Randomly placed Ru atoms on Al sites in Al3Sc (Pm-3m) (12.0 per 100 lattice sites, or 16% of the Al sites) was studied in DFT (PBEsol), where its typical distance from Ru to the nearest Ru equals 2.99 Å, its typical distance from Ru to the nearest Sc equals 2.78 Å, its typical distance from Ru to the nearest Al equals 2.69 Å, its typical distance from Sc to the nearest Sc equals 3.98 Å, its typical distance from Sc to the nearest Al equals 2.80 Å and its typical distance from Al to the nearest Al equals 2.74 Å.